Simulation summary

Q: What does rev-vdW-DF2 give for isolated platinum adatom on an unsupported 2H-MoSe2 monolayer (remark: not checked against measurements)?
A: The binding energy of the free neutral atom to the sheet (positive if bound) is 2.96 eV.

Task: estimate the r2SCAN+rVV10 result for intralayer N interstitial in free-standing monolayer 2H-MoS2 (remark: the same atoms are lower as another defect; not checked against measurements).
Answer: binding energy of the free neutral atom to the sheet (positive if bound) 0.96 eV

Task: estimate the HSE06 result for isolated chlorine adatom on an unsupported 2H-WSe2 monolayer (remark: not checked against measurements).
Answer: binding energy of the free neutral atom to the sheet (positive if bound) 0.68 eV

Task: estimate the rev-vdW-DF2 result for isolated silver adatom on an unsupported 2H-WS2 monolayer (remark: not checked against measurements).
Answer: binding energy of the free neutral atom to the sheet (positive if bound) 0.58 eV

Task: estimate the rev-vdW-DF2 result for intralayer Te interstitial in free-standing monolayer 2H-MoTe2 (remark: the same atoms are lower as another defect; not checked against measurements).
Answer: binding energy of the free neutral atom to the sheet (positive if bound) -0.89 eV

Task: estimate the rev-vdW-DF2 result for an adatom of K on free-standing monolayer 1T-SnS2 (remark: depends on the cell's size; not checked against measurements).
Answer: binding energy of the free neutral atom to the sheet (positive if bound) 2.86 eV

Q: What does rev-vdW-DF2 give for the Al adatom defect in free-standing monolayer h-BN (remark: not checked against measurements)?
A: The binding energy of the free neutral atom to the sheet (positive if bound) is 0.32 eV.

Q: What does r2SCAN+rVV10 give for the Au adatom on the Se side of free-standing monolayer Janus 2H-WSSe (remark: not checked against measurements)?
A: The binding energy of the free neutral atom to the sheet (positive if bound) is 0.93 eV.